First-principles data

1. TiMnCoGe [F-43m, No. 216], (110) face, slab thickness = 8.1 Å: rev-vdW-DF2 E_vac − E_F 4.59 eV
2. Sr2Pd2Bi3, (100)-oriented film, around 11 Å in thickness, indices relative to the ordered structure's axes: HSE (remark: doubtful) E_vac − E_F 3.06 eV
3. BaPtPdAl2 [Cmme, No. 67], (110) face, slab thickness = 4.5 Å: HSE E_vac − E_F 2.44 eV
4. Au9Sn [C2/m, No. 12], (100) face, slab thickness = 4.7 Å: HSE E_vac − E_F 5.29 eV
5. HfZrCN [I-4m2, No. 119], (100) face, slab thickness = 4.6 Å: GGA-PBEsol E_vac − E_F 2.62 eV
6. Hf3ZrBi2As2 [P3m1, No. 156], (11-20) face, slab thickness = 7.8 Å: WC E_vac − E_F 3.99 eV
7. RhGaO4 [I41md], (110) surface, 11.2 Å film: DFT-LDA E_vac − E_F 7.47 eV
8. FeIr2Pt, (100)-oriented film, approximately 8 Å thick, with Ru on the outermost Fe sites: DFT-LDA E_vac − E_F 5.60 eV
9. Hf3RuCu2 [P4/mmm, No. 123], (101) face, slab thickness = 9.1 Å: r²SCAN E_vac − E_F 3.98 eV
10. Lu2Pt [Pnma, No. 62], (010) face, slab thickness = 9.2 Å: vdW-DF-C09 E_vac − E_F 2.72 eV
11. MnFe2Ni [P3m1, No. 156], (11-20) face, slab thickness = 7.3 Å: r²SCAN E_vac − E_F 3.95 eV
12. Hf3SSe2Te3 [R3, No. 146], 2D slab, 2-layer-thick film: BEEF-vdW (remark: doubtful) E_vac − E_F 4.99 eV
13. TaWS4 [Pmmn, No. 59], 2D slab, 3-layer-thick film: r2SCAN+D3(BJ)+SOC E_vac − E_F 6.02 eV
14. Zr3Ti2Zn, (110)-oriented film, approximately 9 Å thick, with Mn on the outermost Ti sites: GGA-PBEsol E_vac − E_F 3.54 eV
15. NbWMo, (110) film, about 8 Å thick ({10-10} on the underlying hexagonal axes), with Ta for the outermost W: DFT-LDA E_vac − E_F 4.04 eV
16. BaCaLa [P4/nmm, No. 129], (100) face, slab thickness = 5.9 Å: GGA-PBEsol E_vac − E_F 2.69 eV
17. Au2GeSb [R-3m, No. 166], (11-20) face, slab thickness = 4.0 Å: HSE (remark: doubtful) E_vac − E_F 4.37 eV
18. Rh2AgSn2, (100)-oriented film, ca. 11 Å thick, in the ordered crystal's own setting, outermost Rh sites occupied by Pd: r²SCAN E_vac − E_F 4.76 eV
19. HfTaAu [P4/nmm, No. 129], (100) face, slab thickness = 5.1 Å: r2SCAN+SOC E_vac − E_F 3.85 eV
20. Co2PtTe6 [P-31m, No. 162], (10-10) face, slab thickness = 11.6 Å: r²SCAN E_vac − E_F 4.97 eV
21. PtNi6 [R-3m], (11-20) surface, 6.4 Å film: GGA-PBEsol E_vac − E_F 4.80 eV
22. Hf2ZnIn, (110)-oriented film, approximately 8 Å thick, with Mg on the outermost In sites: HSE E_vac − E_F 3.96 eV
23. HfPdSi [P21/m, No. 11], (010) face, slab thickness = 7.8 Å: r2SCAN+D3(BJ) E_vac − E_F 4.42 eV
24. La4BBrCl4 [C2/m], (100) surface, 8.6 Å film: MS-PBEl E_vac − E_F 2.61 eV
25. Cr2RhN [R3m, No. 160], (11-20) face, slab thickness = 8.0 Å: SCAN+rVV10 E_vac − E_F 4.48 eV
26. SrAg3Ga [I4mm], (100) surface, 9.4 Å film: GGA-PBEsol E_vac − E_F 3.65 eV
27. Sc3ZnN [R-3c, No. 167], (10-10) face, slab thickness = 7.1 Å: BEEF-vdW E_vac − E_F 3.31 eV
28. Au2Ag8Zn [C2/m], (001) surface, 12.3 Å film: DFT-LDA E_vac − E_F 4.60 eV
29. Ba3LaO4 [C2/m, No. 12], (010) face, slab thickness = 7.5 Å: HSE E_vac − E_F 2.83 eV
30. V5Mn6Si [Cmmm, No. 65], (010) face, slab thickness = 12.0 Å: r²SCAN (remark: doubtful) E_vac − E_F 4.70 eV
31. PtSbAs [P21/c], (001) surface, 6.3 Å film: DFT-LDA E_vac − E_F 5.03 eV
32. CaPd2NiGa4 [R-3m, No. 166], (10-10) face, slab thickness = 6.0 Å: HSE E_vac − E_F 4.11 eV